Simulation summary

[PBEsol] Si: the Si(001) surface with 4 Cl and 2 Si added, structure 4ee9f7: energy relative to the starting structure = -0.73 eV